crystal & space group & functional & remark & result \\
\hline
C12H22N6O10 & P-1, #2 & DFT-HSE06 & - & calculated lowest direct bandgap 4.27 eV; calculated SOC-corrected band gap 4.25 eV \\
Ti6BTe2 & P-62m & DFT-r2SCAN & - & unscreened intraband plasma energy 1.90 eV; lowest-energy plasmon 18.88 eV; −ε′/ε″ (633 nm) 0.06; fraction of incident sunlight absorbed by an opaque specimen 44 %; light transmittance τv of a 10 nm layer 25 %; hyperbolic window width 0.00 eV \\
Hf2NbGe6 (hafnium niobium germanide) & C222, #21 & DFT-r2SCAN & metallic, and in good metals electrons carry most of the heat & bulk-to-shear modulus ratio 1.30; longitudinal sound velocity 5.36 km/s; shear sound velocity 3.30 km/s; mean sound speed 3.64 km/s; characteristic Debye temperature Θ 421 K; minimum phonon thermal conductivity 1.0 W/m-K \\
BiS2H & Pnma, #62 & r²SCAN+rVV10 shifted to the HSE06 gap & - & calculated onset energy in excess of the band gap Eg 0.33 eV; direct absorption edge (α = 10 μm⁻¹) 3.03 eV; direct-transition absorption coefficient α(589 nm) 0.00 per μm; η_max of an ideal 0.5 μm thick solar cell (direct transitions only) 5.5 % \\
SrSn3Se4 (strontium tin selenide) & Cmmm, #65 & r²SCAN+rVV10 & - & reflectance (λ = 450 nm) 48 %; reflectance (λ = 550 nm) 48 %; reflectance (λ = 633 nm) 45 %; reflectance (λ = 650 nm) 45 % \\
ScBeB14 (scandium beryllium boride) & Imma, #74 & DFT-r2SCAN & - & dNN(B–B) 1.70 angstrom; shortest Be–B bond length 1.98 angstrom; shortest Sc–B bond length 2.42 angstrom \\
TcCoO4Cl & P-1, #2 & r²SCAN+U+rVV10 & - & net magnetization 0.33 T \\
Ti-Pt-Cu compound TiPtCu & Cmcm, #63 & DFT-r2SCAN & - & unscreened intraband plasma energy 4.04 eV; smallest eigenvalue of the unscreened plasma frequency tensor 2.46 eV; lowest-energy plasmon 14.08 eV; fraction of incident sunlight absorbed by an opaque specimen 46 %; light transmittance τv of a 10 nm layer 19 %; hyperbolic window width 0.00 eV \\
YInVCl6 (yttrium indium vanadium chloride) & P-31c, #163 & r²SCAN+U+rVV10 & - & ab-plane hole mass 11 mₑ; hole effective mass along the c axis 38 mₑ \\
K11LiMn4O16 & I-42m & r²SCAN+U & - & net magnetization 0.00 μB/atom \\
Mg-Pd-Ag compound Mg4PdAg & F-43m, #216 & DFT-r2SCAN & - & formation energy per atom -0.35 eV per atom \\
Re2K3OBr10 & I422, #97 & DFT-HSE06 & - & max. abs. magnetic moment per Re atom (within atomic spheres) 0.95 Bohr magnetons; max. abs. magnetic moment per O atom (within atomic spheres) 0.15 Bohr magnetons \\